Calculated properties

Mg₄ZnSSe₄ in P1, #1 / GGA-PBEsol / bulk modulus: 53 GPa
Pd₈Ag in I4/mmm, #139 / EAM (force field) / bulk modulus: 183 GPa
Ti4CoSn in P4/mcc / GGA-PBEsol / bulk modulus: 126 GPa
MnCoSi₂ in C2/m, #12 / MACE-MPA-0 (machine-learned potential) / bulk modulus: 257 GPa